Simulation summary

wurtzite ZnO in P63mc, Cu on Zn's site, charge 0, spin 1/2, about Cs symmetry, nucleus: Zn with 4 O at 1.96 to 1.99 Å, 3.17 Å from the atom with the most spin | DD-PBE0 on HSE06 geometries (remark: its structure isn't quite that of the measured centre) | zinc-67 nuclear quadrupole coupling constant (NQCC): -3.88 MHz | net spin within the atom's Voronoi cell: 0.002 electrons
InGaZnO4 in P2/m, interstitial oxygen complexed with a magnesium dopant on a zinc site, Ga and Zn ordered in rows, charge +1, spin 1/2, about Cs symmetry, nucleus: Zn with 4 O at 1.98 to 2.00 Å, 3.08 Å from the atom with the most spin, mean of 2 alike | HSE06 | zinc-67 nuclear quadrupole coupling constant (NQCC): 5.66 MHz | EFG asymmetry parameter η: 0.84 | net spin within the atom's Voronoi cell: -0.001 electrons
β-Si3N4 in P63/m, Zn on Si's site, charge -1, spin 1/2, about Cs symmetry, nucleus: Zn with 4 N at 1.91 to 1.99 Å, part of the defect, 1.99 Å from the atom with the most spin | PBEsol on HSE06 geometries | zinc-67 nuclear quadrupole coupling constant (NQCC): 12.4 MHz | net spin within the atom's Voronoi cell: 0.018 electrons
diamond cubic Si in Fd-3m, zinc on a lattice site complexed with zinc on a lattice site, charge 0, spin 1, about D3d symmetry, nucleus: Zn with 3 Si at 2.38 Å and 1 Zn at 2.80 Å, part of the defect, 2.38 Å from the atom with the most spin, mean of 2 alike | PBEsol on HSE06 geometries (remark: the ground state is unsure; probably depends on the cell's size) | zinc-67 nuclear quadrupole coupling constant (NQCC): 50.4 MHz | net spin within the atom's Voronoi cell: 0.094 electrons